Simulation summary

We ran DFT-PBEsol on TaV2Mn3Sn2 (Amm2) and found that its DOS near EF (about ±0.4 eV) is 0.961 states/eV per atom, its spin polarization near the Fermi level is 9.65 %, its maximum spin magnetic moment on a single atom is 1.783 μ_B and its enthalpy of mixing ΔH_mix from the P-6m2 end members V3Mn3Sn2 and Ta3Mn3Sn2 is -0.084 meV/atom. We ran DFT-PBE on a neutral Ga-on-Y antisite in YGa2 (P6/mmm) (24-atom cell) and found that its DOS near EF (about ±0.4 eV) is 0.464 states/eV per atom. We ran RPBE on ordered Sn0.5Si0.125Ge0.375 (P3m1) and found that its DOS near EF (about ±0.4 eV) is 0.112 states/eV per atom. When a N_C^0 center in Nb3CN2 (P-6m2) (24 atoms/cell) is calculated with rev-vdW-DF2, the DOS near EF (about ±0.4 eV) is 0.360 states/eV per atom. When Ta3Mo3C4Si2 (P-3m1) is calculated with DFT-PBEsol, the DOS near EF (about ±0.4 eV) is 0.542 states/eV per atom. When a Ge_P center (next to 1 Si and 3 Zn) in ZnSiP2 (R3m) (site fraction 1/14) is calculated with DFT-PBEsol, the DOS near EF (about ±0.4 eV) is 0.256 states/eV per atom. When Hf2Zr2C3N (R3m) is calculated with LAK, the DOS near EF (about ±0.4 eV) is 0.135 states/eV per atom. When a Va_Nb^0 center in Ta2NbSi6 (C222) (36 atoms/cell) is calculated with DFT-PBEsol, the DOS near EF (about ±0.4 eV) is 0.304 states/eV per atom. When a Va_Al^0 center (12-fold site) in IrCuAl2 (Cmme) (32 atoms/cell) is calculated with DFT (r2SCAN), the DOS near EF (about ±0.4 eV) is 0.205 states/eV per atom. We ran DFT-PBEsol on a Va_O^0 center (next to 3 Ru) in TiRu3O8 (R-3) (24 atoms/cell) and found that its DOS near EF (about ±0.4 eV) is 0.732 states/eV per atom. When A15 Ta3Au is calculated with DFT-PBE (remark: doubtful), the DOS near EF (about ±0.4 eV) is 1.112 states/eV per atom. When Ni4P2SbAsS4 (P1) is calculated with DFT-PBEsol, the DOS near EF (about ±0.4 eV) is 0.503 states/eV per atom. When Mo substituting for Ti in Ti2CN (R-3m) (7.14% Mo) is calculated with LAK, the DOS near EF (about ±0.4 eV) is 0.285 states/eV per atom. When a Ni_Mo center in C15 ZrMo2 (Fd-3m) (site fraction 1/16) is calculated with DFT-PBEsol, the DOS near EF (about ±0.4 eV) is 0.768 states/eV per atom. We ran r²SCAN+rVV10 on a Mn_Cu center (next to 1 Au, 1 Cu and 6 Sn) in AuCu3Sn4 (P-3m1) (site fraction 1/12) and found that its DOS near EF (about ±0.4 eV) is 0.321 states/eV per atom, its spin polarization near the Fermi level is -8.64 %, its net spin magnetization integrated over the cell is 3.428 μ_B and its maximum spin magnetic moment on a single atom is 3.296 μ_B. We ran DFT (r2SCAN) on a Va_O^0 center (next to 1 Nb and 2 V) in VNbO4 (P21/c) (36 atoms/cell) and found that its DOS near EF (about ±0.4 eV) is 0.285 states/eV per atom, its spin polarization near the Fermi level is 79.36 %, its net spin magnetization integrated over the cell is 13.99 μ_B and its maximum spin magnetic moment on a single atom is 1.540 μ_B. We ran DFT (LDA) on a Va_S^0 center (site 5 of 5) in Nb2W2S5Se3 (P3m1) (36 atoms/cell) and found that its DOS near EF (about ±0.4 eV) is 0.411 states/eV per atom. When Sn substituting for Si (next to 4 Si and 4 Ti) in Ti3WSi8 (Pm) (1 in 32) is calculated with DFT (r2SCAN), the DOS near EF (about ±0.4 eV) is 0.380 states/eV per atom. When an Al_Si center (next to 3 Hf, 4 Si and 1 Ti) in ordered Hf0.5Ti0.5Si2 (C2/m) (dopant: Al, 4.17%) is calculated with DFT-PBE, the DOS near EF (about ±0.4 eV) is 0.266 states/eV per atom. We ran DFT (r2SCAN) on a N_O center (4-fold site) in MnCo3O4 (C2/m) (site fraction 1/12) and found that its DOS near EF (about ±0.4 eV) is 0.501 states/eV per atom, its spin polarization near the Fermi level is -39.38 %, its net spin magnetization integrated over the cell is 35.7 μ_B and its maximum spin magnetic moment on a single atom is 3.775 μ_B. We ran r²SCAN+D4 on Ga3AlN3As (P3m1) and found that its DOS near EF (about ±0.4 eV) is 0.084 states/eV per atom. We ran DFT-PBEsol on cubic LuH2 and found that its DOS near EF (about ±0.4 eV) is 0.193 states/eV per atom. We ran DFT-PBE on a Va_Zr^0 center (site 2 of 2) in HfZr4C2N3 (C2/m) (30 atoms/cell) and found that its DOS near EF (about ±0.4 eV) is 0.230 states/eV per atom. We ran DFT-PBEsol on a Ge_i^0 center in ordered Sn0.25Ge0.75 (P3m1) (36 atoms/cell) and found that its DOS near EF (about ±0.4 eV) is 0.177 states/eV per atom. When a Ge_Al center (next to 6 Al, 4 Ir and 4 Ni) in IrCoNiAl3 (P4mm) (dopant: Ge, 16.7%) is calculated with DFT-PBEsol, the DOS near EF (about ±0.4 eV) is 0.422 states/eV per atom, the spin polarization near the Fermi level is 1.28 %, the net spin magnetization integrated over the cell is 0.988 μ_B and the maximum spin magnetic moment on a single atom is 0.468 μ_B. We ran DFT (LDA) on a neutral Mo vacancy in MoSi3C4 (P3m1) (32-atom cell) (remark: doubtful: the average over energy may be far from the value at the Fermi level itself, and can even change the other way) and found that its DOS near EF (about ±0.4 eV) is 0.204 states/eV per atom. We ran LAK on an In_Si center (next to 1 Si and 3 Sn) in Si3CSn2 (P3m1) (site fraction 1/12) and found that its DOS near EF (about ±0.4 eV) is 0.162 states/eV per atom. We ran PBE+D3(BJ) on ZrSnTe4 (P3m1) and found that its DOS near EF (about ±0.4 eV) is 0.446 states/eV per atom. When a Cl_Te center (site 1 of 2) in ScTe (P63/mmc) (dopant: Cl, 25%) is calculated with DFT (r2SCAN), the DOS near EF (about ±0.4 eV) is 0.791 states/eV per atom. We ran GFN1-xTB (tight binding) on NbMoS2Se2 (P3m1) and found that its DOS near EF (about ±0.4 eV) is 0.528 states/eV per atom. We ran DFT-PBEsol on CrTiN2 (R-3m) and found that its DOS near EF (about ±0.4 eV) is 0.410 states/eV per atom, its spin polarization near the Fermi level is -6.24 % and its maximum spin magnetic moment on a single atom is 1.892 μ_B. We ran DFT (LDA) on TaMoS4 (Pmmn) (remark: doubtful) and found that its DOS near EF (about ±0.4 eV) is 0.423 states/eV per atom.